{"formula": "Cr4Se3S3", "sg": "R3", "case": "T = 300 K", "xc": "r2SCAN", "phonon frequency at which cumulative κ_lat reaches 50% of the total [cm⁻¹]": 62, "phonon frequency at which cumulative κ_lat reaches 90% of the total [cm⁻¹]": 122}
{"formula": "SnI2", "sg": "C2/m", "case": "n-type conduction", "xc": "HSE06 + SOC", "thermopower at 900 K for a doping level of 1e+18 cm⁻³ [uV/K]": -613, "thermopower at 900 K for a doping level of 1e+19 cm⁻³ [uV/K]": -417, "thermopower at 900 K for a doping level of 1e+20 cm⁻³ [uV/K]": -236, "thermopower at 900 K for a doping level of 1e+21 cm⁻³ [uV/K]": -80}
{"formula": "SrZrSi3O9", "sg": "P-6c2", "xc": "r2SCAN", "electronic dielectric constant": 2.83, "ionic dielectric constant": 5.73, "refraction index": 1.68, "Δn": 0.022, "sub-bandgap reflectance": 0.065, "optical polarizability [Å³ per formula unit]": 17.3}
{"formula": "Cu2AlBS4", "sg": "I-4", "case": "electrons", "xc": "HSE06 + SOC", "highest power factor normalised by the relaxation time at 300 K [×10¹⁰ W/(m K² s)]": 9.1, "highest power factor normalised by the relaxation time at 600 K [×10¹⁰ W/(m K² s)]": 26, "highest power factor normalised by the relaxation time at 900 K [×10¹⁰ W/(m K² s)]": 47}
{"formula": "FeSi2", "sg": "Cmce", "case": "T = 300 K", "measured": "thermal conductivity 12 W/(m K) (ceramic, 293 K), thermal conductivity 12 W/(m K) (thermoelectric material)", "xc": "r2SCAN", "κL,a [W/m·K]": 27, "lattice contribution to the b-axis thermal conductivity [W/m·K]": 27, "κ_lat (c axis) [W/m·K]": 27}
{"formula": "Cs5Nb2S4Cl9", "sg": "Immm", "xc": "r2SCAN+rVV10", "single-axis rms displacement u_rms (Cs, 298 K) [angstrom]": 0.158, "single-axis rms displacement u_rms (Nb, 298 K) [angstrom]": 0.118, "single-axis rms displacement u_rms (S, 298 K) [angstrom]": 0.143, "single-axis rms displacement u_rms (Cl, 298 K) [angstrom]": 0.150}
{"formula": "Li5GaS4", "sg": "P2_1/m", "case": "n-type conduction", "xc": "r2SCAN + SOC", "thermopower at 300 K for a doping level of 1e+18 cm⁻³ [uV/K]": -431, "thermopower at 300 K for a doping level of 1e+19 cm⁻³ [uV/K]": -238, "thermopower at 300 K for a doping level of 1e+20 cm⁻³ [uV/K]": -84, "thermopower at 300 K for a doping level of 1e+21 cm⁻³ [uV/K]": -41}
{"formula": "Sr2H3I", "sg": "P-3m1", "case": "n-type conduction", "xc": "HSE06 + SOC", "thermopower at 600 K for a doping level of 1e+18 cm⁻³ [uV/K]": -729, "thermopower at 600 K for a doping level of 1e+19 cm⁻³ [uV/K]": -531, "thermopower at 600 K for a doping level of 1e+20 cm⁻³ [uV/K]": -334, "thermopower at 600 K for a doping level of 1e+21 cm⁻³ [uV/K]": -151}